Relaxed structures from a DFT study of these cases:
- W on Ga's site with added H near the interface of amorphous Al2O3 on β-Ga2O3(-201)
- W on Ga's site near the interface of amorphous Al2O3 on β-Ga2O3(-201)

They can include metastable forms and reference structures, such as a clean host or a free molecule. Learned potentials proposed many of the starting structures, and made any amorphous part.

A periodic cell (Al48Ga59HO162W, charge -1, net moment 1 μB), relaxed in r2SCAN:
271
Lattice="10.5862 0 0 0.3246 10.5813 0 0 0 25.3893" pbc="T T T"
Al 0.488 9.951 0.015
Ga 5.984 8.694 0.098
Ga 3.696 6.668 0.197
Ga 9.896 2.27 0.329
Ga 7.836 0.15 0.391
Ga 1.711 4.24 0.44
O 3.392 4.867 0.848
O 5.463 6.949 0.791
O 7.612 9.09 1.044
O 0.996 2.686 1.107
O 6.232 4.022 1.148
O 0.412 5.52 1.082
O 4.786 9.953 1.105
O 9.61 0.473 1.176
O 3.899 1.916 1.232
O 8.409 6.14 1.16
O 6.663 1.427 1.275
O 2.633 7.685 1.3
O 10.505 8.491 1.318
O 1.868 10.43 1.319
O 8.853 3.384 1.438
Ga 6.474 5.885 2.007
Ga 4.359 3.758 2.082
Ga 2.094 1.6 2.223
Ga 1.055 7.183 2.242
Ga 8.705 8.027 2.169
Ga 3.239 9.276 2.151
Ga 5.094 0.787 2.395
Ga 7.291 2.893 2.459
Ga 9.406 4.945 2.472
Ga 10.854 10.11 2.618
O 4.963 5.305 3.138
O 2.787 3.199 3.183
O 7.141 7.357 3.159
O 3.333 0.381 3.294
O 5.518 2.529 3.327
O 9.909 6.712 3.267
O 7.684 4.638 3.357
O 2.083 6.03 3.447
O 4.297 8.19 3.43
O 1.497 8.829 3.413
O 0.645 1.069 3.496
O 9.275 9.441 3.463
O 6.461 10.257 3.52
O 8.334 1.767 3.606
O 10.536 3.936 3.594
Ga 3.8 6.492 3.95
Ga 6.004 8.531 4.007
Ga 7.807 0.098 4.145
Ga 10.022 2.261 4.138
Ga 1.679 4.35 4.075
Ga 3.196 0.512 5.145
Ga 9.759 6.882 5.13
Ga 5.378 2.65 5.177
Ga 7.571 4.767 5.199
Ga 1.382 8.95 5.245
O 4.892 0.963 5.716
O 7.073 3.084 5.748
O 9.27 5.212 5.749
O 0.85 7.278 5.764
O 3.065 9.428 5.768
O 4.224 3.837 5.94
O 1.5 4.481 5.948
O 3.672 6.601 5.873
O 5.868 8.706 5.894
O 7.689 0.255 5.99
O 2.065 1.7 5.973
O 9.876 2.385 5.991
O 6.424 5.957 5.954
O 8.615 8.051 5.962
O 10.798 10.153 6.001
Ga 4.867 5.373 6.942
Ga 4.107 8.341 6.94
Ga 0.504 1.126 6.991
Ga 8.105 2.024 6.993
Ga 2.688 3.231 6.977
Ga 10.298 4.134 6.988
Ga 1.908 6.222 6.955
Ga 7.059 7.488 6.968
Ga 9.231 9.585 6.997
Ga 6.254 10.48 6.953
O 9.308 0.776 7.993
O 6.552 1.433 8.008
O 0.91 2.882 7.994
O 8.738 3.561 8.013
O 3.114 5.01 7.984
O 0.375 5.646 8.044
O 5.289 7.129 7.973
O 2.535 7.75 7.996
O 7.45 9.233 7.985
O 4.724 9.882 7.98
O 1.545 0.047 8.235
O 3.734 2.17 8.207
O 5.905 4.295 8.192
O 8.098 6.42 8.235
O 10.266 8.512 8.246
Ga 3.249 0.487 8.781
Ga 5.412 2.63 8.807
Ga 7.579 4.75 8.803
Ga 9.789 6.829 8.82
Ga 1.384 8.949 8.778
Ga 9.135 0.948 9.84
Ga 3.034 5.088 9.84
Ga 5.167 7.295 9.844
Ga 7.281 9.411 9.84
Ga 0.742 3.012 9.855
O 2.456 3.426 10.348
O 4.72 5.596 10.345
O 0.261 1.314 10.382
O 6.871 7.713 10.407
O 8.99 9.832 10.359
O 5.816 0.042 10.61
O 3.093 0.626 10.634
O 7.966 2.136 10.601
O 10.161 4.213 10.623
O 3.996 8.499 10.586
O 5.236 2.809 10.665
O 7.467 4.908 10.662
O 9.752 6.973 10.71
O 1.223 8.99 10.663
O 2.007 6.131 11.006
Ga 10.007 8.781 11.561
Ga 1.314 0.293 11.665
Ga 6.437 1.558 11.689
Ga 3.459 2.392 11.65
Ga 8.591 3.638 11.675
Ga 5.675 4.584 11.69
Ga 7.87 6.651 11.718
Ga 2.508 7.952 11.721
Ga 4.634 10.008 11.678
Ga 10.737 5.626 11.827
O 3.907 4.185 12.476
O 1.871 1.84 12.571
O 10.675 10.221 12.618
O 4.684 1.249 12.729
O 6.842 3.306 12.719
O 6.319 6.098 12.658
O 8.561 8.189 12.653
O 2.853 9.655 12.707
O 7.543 0.455 12.804
O 9.695 2.576 12.796
O 9.027 5.409 12.803
O 5.724 8.939 12.826
O 3.597 6.949 12.907
O 0.961 7.21 12.984
W 2.457 5.326 13.091
Ga 9.239 0.899 13.386
Ga 0.77 3.162 13.382
Ga 7.395 9.379 13.457
H 2.262 3.741 13.607
Ga 5.249 7.292 13.554
Al 2.757 9.802 14.522
Al 4.623 1.291 14.566
Al 6.818 3.386 14.557
Al 8.941 5.517 14.679
Al 0.581 7.582 14.766
O 6.287 1.745 14.99
O 8.476 3.841 15.038
O 5.553 4.519 15.041
O 2.58 5.321 14.992
O 4.428 10.226 14.953
O 1.288 0.373 15.158
O 9.067 0.96 15.198
O 0.614 3 15.232
O 10.602 5.933 15.164
O 2.157 8.294 15.241
O 3.49 2.483 15.258
O 5.271 7.444 15.347
O 7.259 9.488 15.281
O 7.833 6.682 15.374
O 9.963 8.725 15.425
Al 3.849 4.256 15.847
Al 1.849 1.904 16.066
Al 7.277 0.682 16.174
Al 9.573 2.73 16.23
Al 6.006 5.963 16.231
Al 5.532 9.067 16.205
Al 10.466 10.354 16.226
Al 1.159 5.091 16.445
Al 8.377 8.193 16.401
O 5.643 0.147 17.058
O 7.965 2.243 17.068
O 4.451 5.452 17.059
Al 2.357 8.29 17.073
O 0.079 1.408 17.158
O 2.486 3.966 17.174
O 10.327 4.185 17.241
O 1.411 6.758 17.303
O 3.945 9.098 17.291
O 8.724 10.198 17.262
O 7.045 5.039 17.353
O 6.69 8.058 17.378
O 2.604 1.074 17.514
O 1.035 9.477 17.462
O 9.262 7.148 17.72
Al 4.09 0.209 17.908
Al 1.097 0.456 18.273
O 5.263 3.19 18.3
Al 7.071 3.294 18.26
Al 8.188 5.856 18.361
Al 3.916 4.338 18.477
Al 0.275 7.375 18.672
Al 7.889 0.442 18.884
Al 10.195 4.075 18.984
O 8.468 4.231 19.147
Al 6.635 8.245 19.143
O 6.886 1.795 19.366
O 2.158 7.932 19.543
O 4.37 0.536 19.627
O 10.729 5.724 19.572
O 4.17 5.627 19.719
O 7.458 6.747 19.714
O 7.62 9.545 19.747
O 4.954 8.413 19.755
O 1.238 0.163 19.943
O 9.265 0.574 19.91
O 0.453 2.845 19.883
O 3.418 3.146 19.91
O 10.346 8.531 19.938
Al 5.221 2.269 20.015
Al 3.65 7.238 20.137
Al 1.958 3.121 20.787
Al 1.292 9.102 20.804
Al 4.459 9.831 20.79
Al 10.602 1.253 20.906
Al 9.118 9.55 20.886
O 5.861 3.779 20.98
Al 5.013 5.318 21.327
Al 0.332 5.838 21.318
Al 7.978 6.46 21.385
O 1.623 4.664 21.722
O 4.088 6.911 21.843
O 2.95 9.449 21.75
O 5.393 1.507 21.9
O 1.616 1.848 21.938
O 9.256 5.239 21.863
O 8.679 7.988 21.922
O 10.667 10.211 21.949
O 0.959 7.332 21.998
O 6.404 6.264 22.087
O 5.549 9.365 22.11
O 9.529 2.191 22.247
O 8.181 10.511 22.341
Al 6.18 0.14 22.699
Al 5.615 3.131 22.686
O 4.295 4.42 22.769
Al 5.497 7.673 22.81
Al 8.913 3.724 22.884
Al 9.303 0.629 23.196
Al 2.659 4.761 23.167
O 7.213 3.7 23.471
Al 3.135 9.421 23.533
Al 1.765 1.729 23.655
Al 1.012 7.382 23.727
Al 8.642 8.302 23.655
O 6.941 7.971 23.997
O 3.073 0.538 24.101
O 2.081 3.407 24.169
O 2.215 6.134 24.239
O 9.898 7.05 24.243
O 4.296 8.182 24.214
O 1.565 8.957 24.272
O 0.269 1.035 24.364
O 5.28 2.437 24.383
O 9.763 4.134 24.424
O 9.442 9.726 24.414
O 6.237 10.528 24.492
O 8.275 1.687 24.69
Al 4.514 0.994 25.115
Al 6.827 2.902 25.097
Al 9.605 5.664 25.287

A periodic cell (Al48Ga59HO162W, charge -1, net moment 1 μB), relaxed in r2SCAN:
271
Lattice="10.5862 0 0 0.3246 10.5813 0 0 0 25.3893" pbc="T T T"
Al 0.467 9.938 0.028
Ga 5.973 8.688 0.126
Ga 3.687 6.659 0.219
Ga 9.881 2.256 0.345
Ga 7.831 0.152 0.414
Ga 1.697 4.235 0.452
O 3.389 4.856 0.805
O 5.456 6.944 0.77
O 7.615 9.079 1.02
O 0.988 2.667 1.072
O 6.209 4.025 1.145
O 0.409 5.519 1.056
O 8.395 6.138 1.144
O 4.77 9.96 1.086
O 9.593 0.475 1.17
O 6.656 1.443 1.244
O 3.886 1.914 1.225
O 2.611 7.702 1.262
O 10.496 8.501 1.291
O 1.853 10.434 1.298
O 8.806 3.395 1.381
Ga 6.462 5.886 2.013
Ga 4.348 3.765 2.079
Ga 2.084 1.602 2.224
Ga 1.046 7.192 2.236
Ga 8.697 8.027 2.177
Ga 3.217 9.278 2.159
Ga 5.069 0.797 2.416
Ga 7.272 2.904 2.475
Ga 9.382 4.954 2.47
Ga 10.848 10.116 2.624
O 2.765 3.216 3.141
O 4.944 5.312 3.114
O 7.127 7.363 3.138
O 9.9 6.722 3.24
O 3.32 0.386 3.283
O 5.508 2.529 3.319
O 7.668 4.642 3.342
O 2.081 6.033 3.406
O 4.295 8.189 3.395
O 1.498 8.835 3.391
O 9.264 9.449 3.44
O 0.635 1.079 3.474
O 10.529 3.93 3.544
O 6.462 10.254 3.488
O 8.333 1.767 3.575
Ga 3.791 6.498 3.953
Ga 5.993 8.533 4.009
Ga 7.798 0.104 4.143
Ga 10.015 2.269 4.138
Ga 1.666 4.363 4.062
Ga 3.192 0.533 5.145
Ga 9.748 6.896 5.118
Ga 5.375 2.661 5.182
Ga 7.557 4.781 5.196
Ga 1.381 8.964 5.235
O 4.897 0.968 5.699
O 7.074 3.092 5.738
O 9.266 5.215 5.708
O 0.847 7.287 5.724
O 3.068 9.442 5.737
O 2.059 1.733 5.942
O 4.218 3.858 5.921
O 1.49 4.5 5.923
O 6.403 5.976 5.927
O 3.662 6.62 5.856
O 8.597 8.071 5.926
O 5.859 8.72 5.888
O 7.687 0.273 5.98
O 9.869 2.399 5.98
O 10.791 10.177 5.965
Ga 4.849 5.396 6.929
Ga 1.897 6.245 6.943
Ga 7.05 7.5 6.948
Ga 4.098 8.361 6.932
Ga 0.502 1.15 6.966
Ga 8.108 2.033 6.996
Ga 2.679 3.263 6.961
Ga 10.291 4.155 6.968
Ga 9.226 9.6 6.968
Ga 6.254 10.492 6.956
O 2.52 7.793 7.948
O 9.317 0.784 7.992
O 6.553 1.448 7.998
O 0.916 2.911 7.975
O 8.738 3.572 8
O 3.107 5.036 7.971
O 0.351 5.667 7.998
O 5.273 7.131 7.967
O 7.457 9.243 7.973
O 4.718 9.902 7.965
O 1.541 0.088 8.199
O 3.725 2.202 8.192
O 5.883 4.339 8.206
O 8.085 6.431 8.197
O 10.254 8.532 8.203
Ga 3.243 0.514 8.746
Ga 1.365 8.987 8.728
Ga 5.409 2.654 8.769
Ga 7.581 4.764 8.774
Ga 9.777 6.854 8.784
Ga 9.185 0.924 9.845
Ga 0.769 3.068 9.828
Ga 2.964 5.17 9.832
Ga 5.162 7.275 9.833
Ga 7.333 9.386 9.831
O 0.293 1.382 10.401
O 2.473 3.486 10.376
O 6.858 7.704 10.394
O 9.022 9.825 10.412
O 4.641 5.621 10.471
O 3.987 8.499 10.544
O 3.115 0.663 10.608
O 8.033 2.115 10.645
O 5.304 2.78 10.636
O 10.202 4.258 10.617
O 7.48 4.879 10.641
O 1.803 6.358 10.637
O 1.21 9.14 10.596
O 6.172 10.576 10.62
O 9.652 7.005 10.654
Ga 2.401 7.96 11.529
Ga 1.326 0.325 11.631
Ga 6.472 1.53 11.642
Ga 3.506 2.375 11.584
Ga 8.672 3.665 11.649
Ga 4.633 9.977 11.634
Ga 5.756 4.534 11.656
Ga 0.251 5.775 11.691
Ga 7.912 6.661 11.669
Ga 10.053 8.761 11.669
O 1.975 1.838 12.636
O 4.1 3.922 12.57
O 6.388 6.092 12.625
O 2.852 9.685 12.638
O 10.69 10.305 12.633
O 4.723 1.181 12.709
O 8.513 8.194 12.673
O 7.494 0.451 12.85
O 9.694 2.59 12.844
O 6.916 3.309 12.755
O 9.115 5.42 12.771
O 0.636 7.56 12.774
O 1.268 4.695 12.863
O 3.381 7.112 12.871
O 5.65 8.88 12.853
Ga 9.193 0.911 13.348
Ga 0.807 3.028 13.387
Ga 7.329 9.351 13.415
W 3.159 5.314 13.482
Ga 5.175 7.194 13.506
H 4.71 5.649 14.073
Al 2.79 9.727 14.409
Al 4.664 1.208 14.507
Al 6.906 3.358 14.558
Al 9.136 5.495 14.587
Al 0.54 7.651 14.582
O 4.438 10.159 14.946
O 6.295 1.739 15.001
O 8.562 3.871 15.084
O 10.766 5.986 15.134
O 2.159 8.225 15.149
O 1.294 0.23 15.152
O 9.079 0.987 15.194
O 0.731 2.905 15.225
O 2.814 5.005 15.328
O 8.015 6.66 15.347
O 7.269 9.498 15.268
O 3.533 2.315 15.371
O 5.723 4.449 15.356
O 5.378 7.41 15.378
O 9.982 8.758 15.41
Al 1.85 1.704 16.002
Al 6.441 6.071 15.98
Al 7.306 0.669 16.119
Al 9.641 2.726 16.211
Al 4.087 3.854 16.183
Al 5.575 9.066 16.183
Al 10.497 10.357 16.174
Al 8.462 8.293 16.439
Al 1.316 5.158 16.495
Al 2.34 8.318 16.955
O 5.642 0.136 17.075
O 0.104 1.371 17.13
O 7.969 2.266 17.075
O 10.476 4.169 17.207
O 8.728 10.209 17.247
O 3.943 9.056 17.269
O 1.513 6.787 17.358
O 6.777 8.1 17.372
O 2.599 1.042 17.549
O 2.653 4.174 17.478
O 6.917 5.265 17.469
O 1.036 9.453 17.461
O 5.091 3.485 17.743
O 9.324 7.19 17.72
Al 4.087 0.146 17.921
Al 6.984 3.406 18.123
Al 1.073 0.426 18.293
Al 8.225 5.95 18.4
Al 0.339 7.432 18.701
Al 7.81 0.54 18.825
Al 3.807 4.118 18.777
Al 10.223 4.099 18.942
O 8.475 4.253 19.014
Al 6.64 8.281 19.136
O 6.648 1.909 19.194
O 10.716 5.745 19.564
O 2.105 7.905 19.638
O 4.37 0.452 19.668
O 4.18 5.573 19.68
O 4.93 8.349 19.718
O 7.556 9.644 19.724
O 7.499 6.821 19.75
O 9.168 0.69 19.884
O 0.476 2.869 19.871
O 10.304 8.587 19.933
O 1.182 0.168 19.962
O 3.488 2.938 20.044
Al 3.615 7.188 20.128
Al 5.224 2.068 20.282
Al 1.939 3.067 20.848
Al 4.421 9.724 20.802
Al 10.541 1.271 20.911
Al 1.237 9.103 20.863
Al 9.065 9.611 20.88
O 5.822 3.727 20.969
Al 0.336 5.827 21.314
Al 5.041 5.307 21.353
Al 7.998 6.506 21.42
O 1.67 4.662 21.683
O 9.25 5.244 21.84
O 4.1 6.871 21.81
O 2.925 9.43 21.773
O 8.655 8.043 21.943
O 10.609 10.241 21.925
O 5.402 1.478 21.976
O 1.573 1.815 21.97
O 0.912 7.333 22.004
O 6.416 6.243 22.091
O 5.562 9.321 22.079
O 9.504 2.213 22.23
O 8.154 10.569 22.309
Al 6.173 0.075 22.745
Al 5.616 3.137 22.766
O 4.299 4.412 22.77
Al 5.491 7.653 22.836
Al 8.899 3.735 22.895
Al 9.266 0.654 23.221
Al 2.659 4.76 23.184
O 7.202 3.706 23.486
Al 3.11 9.416 23.565
Al 1.746 1.719 23.694
Al 0.987 7.374 23.74
Al 8.634 8.287 23.695
O 6.924 7.966 23.995
O 3.067 0.535 24.101
O 2.072 3.405 24.154
O 2.204 6.141 24.206
O 9.874 7.037 24.238
O 4.278 8.172 24.184
O 1.529 8.959 24.255
O 0.242 1.026 24.355
O 5.283 2.419 24.404
O 9.769 4.146 24.395
O 9.419 9.73 24.397
O 6.214 10.502 24.495
O 8.268 1.67 24.662
Al 4.504 0.971 25.147
Al 6.832 2.884 25.151
Al 9.592 5.649 25.292

A periodic cell (Al48Ga59HO162W, charge -1, net moment 1 μB), relaxed in r2SCAN:
271
Lattice="10.5862 0 0 0.3246 10.5813 0 0 0 25.3893" pbc="T T T"
Al 0.494 9.95 0.015
Ga 5.992 8.694 0.096
Ga 3.703 6.67 0.196
Ga 9.903 2.273 0.327
Ga 7.844 0.151 0.393
Ga 1.717 4.244 0.433
O 3.398 4.869 0.845
O 5.469 6.952 0.793
O 7.617 9.092 1.045
O 1.002 2.69 1.104
O 6.238 4.024 1.147
O 0.417 5.522 1.079
O 4.791 9.954 1.105
O 9.617 0.476 1.177
O 3.905 1.918 1.23
O 8.414 6.142 1.159
O 6.67 1.428 1.276
O 2.641 7.688 1.298
O 10.512 8.495 1.318
O 1.875 10.434 1.319
O 8.859 3.386 1.437
Ga 6.482 5.889 2.008
Ga 4.365 3.762 2.079
Ga 2.101 1.605 2.22
Ga 1.062 7.187 2.239
Ga 8.712 8.031 2.168
Ga 3.245 9.28 2.151
Ga 5.1 0.791 2.394
Ga 7.297 2.897 2.457
Ga 9.412 4.949 2.469
Ga 10.861 10.117 2.618
O 4.968 5.309 3.137
O 2.794 3.204 3.181
O 7.149 7.362 3.161
O 3.34 0.388 3.295
O 5.526 2.533 3.327
O 9.915 6.719 3.262
O 7.69 4.644 3.355
O 2.089 6.036 3.445
O 4.304 8.195 3.431
O 1.504 8.836 3.412
O 0.652 1.077 3.495
O 9.281 9.447 3.465
O 6.467 10.263 3.523
O 8.34 1.773 3.607
O 10.542 3.943 3.592
Ga 3.807 6.497 3.948
Ga 6.01 8.537 4.007
Ga 7.813 0.105 4.145
Ga 10.029 2.268 4.138
Ga 1.686 4.356 4.071
Ga 3.205 0.524 5.145
Ga 9.764 6.897 5.122
Ga 5.388 2.659 5.177
Ga 7.576 4.78 5.197
Ga 1.388 8.966 5.243
O 4.901 0.975 5.721
O 9.275 5.228 5.744
O 7.081 3.097 5.751
O 0.855 7.294 5.759
O 3.071 9.441 5.768
O 4.234 3.848 5.94
O 1.508 4.493 5.944
O 6.424 5.971 5.944
O 3.677 6.61 5.871
O 5.873 8.716 5.895
O 7.694 0.272 5.992
O 2.076 1.714 5.973
O 9.882 2.401 5.991
O 8.623 8.064 5.963
O 10.804 10.177 5.99
Ga 4.877 5.382 6.941
Ga 1.919 6.236 6.945
Ga 4.112 8.353 6.94
Ga 0.512 1.143 6.99
Ga 8.112 2.044 7.002
Ga 2.697 3.245 6.975
Ga 10.303 4.148 6.981
Ga 7.059 7.5 6.96
Ga 9.236 9.61 6.987
Ga 6.262 10.496 6.961
O 9.318 0.799 7.999
O 6.561 1.45 8.017
O 0.916 2.9 7.991
O 8.747 3.581 8.017
O 3.121 5.019 7.98
O 0.378 5.666 8.029
O 5.288 7.134 7.974
O 2.541 7.765 7.99
O 7.459 9.245 7.985
O 4.731 9.894 7.98
O 1.555 0.066 8.232
O 3.743 2.189 8.215
O 5.915 4.312 8.2
O 8.089 6.429 8.22
O 10.281 8.548 8.223
Ga 3.26 0.503 8.779
Ga 5.421 2.649 8.816
Ga 7.589 4.761 8.827
Ga 9.781 6.868 8.752
Ga 1.398 8.967 8.779
Ga 3.038 5.09 9.834
Ga 5.168 7.287 9.846
Ga 7.299 9.415 9.841
Ga 9.157 0.966 9.85
Ga 0.743 3.032 9.851
O 0.286 1.335 10.397
O 2.45 3.434 10.359
O 4.717 5.59 10.368
O 6.87 7.718 10.402
O 9.007 9.849 10.36
O 5.842 0.05 10.614
O 3.114 0.629 10.632
O 8.005 2.156 10.633
O 10.182 4.248 10.621
O 9.728 7.046 10.639
O 4.015 8.5 10.597
O 5.249 2.821 10.68
O 7.478 4.915 10.678
O 1.245 9.021 10.66
O 1.99 6.176 10.939
Ga 10.02 8.81 11.576
Ga 1.34 0.279 11.653
Ga 6.47 1.565 11.7
Ga 3.484 2.395 11.653
Ga 8.645 3.656 11.721
Ga 5.637 4.571 11.736
Ga 10.698 5.779 11.673
Ga 7.833 6.652 11.716
Ga 2.536 7.963 11.734
Ga 4.662 10.015 11.684
O 3.805 4.146 12.5
O 1.98 1.758 12.634
O 8.562 8.188 12.638
O 10.699 10.237 12.628
O 4.727 1.237 12.726
O 6.858 3.307 12.734
O 6.304 6.088 12.672
O 2.881 9.645 12.714
O 7.569 0.453 12.814
O 9.789 2.576 12.819
O 9.04 5.438 12.769
O 5.736 8.926 12.83
H 0.738 4.624 12.933
O 3.59 6.892 12.909
O 0.932 7.305 12.938
W 2.322 5.335 13.04
Ga 9.261 0.924 13.39
Ga 0.948 3.028 13.476
Ga 7.406 9.377 13.461
Ga 5.227 7.285 13.557
Al 2.765 9.815 14.529
Al 4.643 1.275 14.56
Al 6.838 3.378 14.57
Al 8.955 5.523 14.649
Al 0.573 7.612 14.739
O 2.518 5.188 14.935
O 6.303 1.735 14.994
O 8.499 3.845 15.025
O 5.562 4.507 15.031
O 4.445 10.213 14.954
O 10.617 5.949 15.119
O 1.313 0.39 15.192
O 9.093 0.976 15.207
O 2.16 8.292 15.226
O 3.51 2.459 15.254
O 0.667 3.001 15.294
O 7.269 9.485 15.285
O 7.849 6.682 15.359
O 5.273 7.434 15.35
O 9.963 8.742 15.421
Al 3.849 4.232 15.804
Al 1.897 1.927 16.141
Al 7.284 0.68 16.184
Al 9.583 2.719 16.236
Al 5.993 5.946 16.224
Al 5.542 9.059 16.203
Al 10.478 10.362 16.236
Al 1.158 5.054 16.403
Al 8.383 8.184 16.393
O 4.425 5.429 17.029
O 5.65 0.136 17.065
O 7.966 2.254 17.058
Al 2.364 8.268 17.057
O 0.082 1.397 17.193
O 2.488 3.906 17.153
O 10.322 4.189 17.234
O 1.426 6.729 17.285
O 3.951 9.079 17.287
O 8.731 10.206 17.268
O 7.037 5.042 17.352
O 6.701 8.053 17.376
O 1.042 9.453 17.463
O 2.62 1.051 17.554
O 9.273 7.142 17.708
Al 4.104 0.182 17.923
Al 1.101 0.427 18.287
O 5.271 3.18 18.299
Al 7.077 3.29 18.26
Al 8.195 5.853 18.349
Al 3.916 4.316 18.459
Al 0.291 7.364 18.661
Al 7.897 0.43 18.893
Al 10.2 4.07 18.979
O 8.472 4.229 19.139
Al 6.644 8.237 19.141
O 6.898 1.788 19.363
O 2.162 7.912 19.539
O 4.386 0.522 19.638
O 10.738 5.717 19.567
O 4.183 5.614 19.699
O 7.469 6.741 19.709
O 4.961 8.403 19.75
O 7.627 9.535 19.751
O 9.272 0.561 19.919
O 0.456 2.839 19.883
O 3.421 3.136 19.904
O 10.353 8.516 19.936
O 1.244 0.143 19.956
Al 5.23 2.259 20.014
Al 3.658 7.222 20.123
Al 1.963 3.116 20.783
Al 1.296 9.08 20.811
Al 4.463 9.814 20.794
Al 10.611 1.242 20.91
Al 9.128 9.536 20.887
O 5.87 3.769 20.976
Al 5.021 5.307 21.315
Al 0.34 5.834 21.312
Al 7.987 6.451 21.381
O 1.631 4.66 21.717
O 4.096 6.898 21.831
O 2.956 9.434 21.754
O 5.404 1.501 21.902
O 1.621 1.843 21.936
O 9.265 5.231 21.859
O 8.686 7.978 21.922
O 0.966 7.329 21.996
O 10.671 10.198 21.956
O 6.411 6.255 22.081
O 5.556 9.354 22.111
O 9.535 2.183 22.249
O 8.187 10.497 22.347
Al 6.186 0.132 22.699
Al 5.623 3.126 22.684
O 4.303 4.413 22.761
Al 5.503 7.661 22.806
Al 8.921 3.718 22.882
Al 9.309 0.621 23.197
Al 2.667 4.758 23.162
O 7.22 3.697 23.469
Al 3.14 9.415 23.535
Al 1.772 1.726 23.653
Al 1.016 7.378 23.726
Al 8.646 8.302 23.652
O 6.946 7.965 23.996
O 3.079 0.533 24.1
O 2.09 3.405 24.165
O 2.219 6.128 24.236
O 9.903 7.049 24.241
O 4.3 8.172 24.211
O 1.57 8.952 24.274
O 0.275 1.032 24.365
O 5.286 2.434 24.382
O 9.77 4.131 24.423
O 9.447 9.723 24.419
O 6.241 10.523 24.491
O 8.28 1.686 24.691
Al 4.519 0.991 25.114
Al 6.833 2.901 25.096
Al 9.609 5.663 25.285
